ordered Al0.75Ga0.25P in P-43m was studied in GFN1-xTB (tight binding), where its ΔE_mix vs. F-43m GaP and F-43m AlP equals -35.36 meV atom⁻¹.